formula, symmetry, system, method, remark, result
Al2O3/SiO2 gate stack on Si(001), -, Si atom (bonded to 3 Si at 2.37 to 2.38 Å; 0.0 Å from the defect's centre; 0.3 Å into the Si from the Si/SiO2 interface at the channel's lower face) at a Si dangling bond (backed by three Si) (charge -1; 0.3 Å into the Si from the Si/SiO2 interface at the channel's lower face) in a stack, PBEsol ΔSCF on HSE06 geometries, atoms' shifts narrowly missed their lab check; one small model of the interface; the frozen core made Si's shifts 12% too large in test molecules, "Si 2p chemical shift relative to the same atom in the absence of the defect -1.21 eV; Si 2p core-level shift in the initial-state approximation, with respect to the same atom in the absence of the defect -0.92 eV; contribution of final-state screening to the silicon 2p XPS shift compared with the same atom without the defect -0.29 eV"
pair of neutral Xe and Hf atoms in vacuum, -, "classical trajectories on the repulsive branch of the lowest potential curve found, at the stated c.m. energy", scalar-relativistic MP2, not checked against measurements, cross section for momentum transfer at an energy of 100 eV 6.02 Å²; cross section for momentum transfer at an energy of 300 eV 3.77 Å²
the gas-phase reaction SiH2(OMe2) → SiH2 + Me2O, -, -, r2SCAN-D4//PBE0-D3(BJ), not checked against measurements, bond strength as the dissociation enthalpy at T = 298 K 90.9 kJ mol⁻¹
zinc-blende ZnSe, F-43m, Sn on Se's site, DFT-HSE06, -, "E_ZPL (electron capture, initial charge +1) 1.43 eV; reorganization energy for electron capture by the q = +1 defect 0.68 eV; average phonon energy ⟨ħω⟩ for electron trapping at a defect of charge +1 16 meV; Huang–Rhys factor (lower bound) for electron capture in the +1 charge state 43.3; classical CC-diagram barrier to nonradiative electron trapping by a defect of charge +1 0.20 eV; emission peak energy for radiative electron capture in charge state +1 0.75 eV"
pair of neutral Te and Pt atoms in vacuum, -, "lowest state identified, spin-unrestricted SCF", scalar-relativistic r2SCAN, -, expectation value of S² at a separation of 1.5 Å 2.01; expectation value of S² at a separation of 1.6 Å 2.01; expectation value of S² at a separation of 1.8 Å 2.02; expectation value of S² at a separation of 2 Å 2.02; expectation value of S² at a separation of 2.2 Å 2.02
ZrN, Fm-3m, coherent twin boundary through the anions on (111), RPBE on r2SCAN geometries, not checked against measurements, fault energy per unit area 955 mJ/m²
"TiN(111), with a full layer of O in the places of the next N, and H on one O in three", -, "reaction Ru(tmm)(CO)3 → Ru(tmm)(CO)2* + CO (Ru(tmm)(CO)3 = tricarbonyl(trimethylenemethane)ruthenium) at a full inhibitor layer of trimethoxy(propyl)silane (bound by Si(nPr)(OMe)3 + H* → SiC5H13O2* + CH4O; 1.8 per nm²), 1.62 nm² cell", optB88-vdW//r2SCAN+rVV10, not checked against measurements, energy of the adsorbed products relative to the separated reactants 1.42 eV
gas-phase ion-pair formation e⁻ + CF3CHFCHF2 → CHF2CHF⁻ (as loosely held pieces) + CF3⁺ + e⁻, -, "parent molecule: 1,1,1,2,3,3-hexafluoropropane", ωB97M-V//ωB97X-D3(BJ), not checked against measurements, thermochemical threshold Eth(0 K) 11.12 eV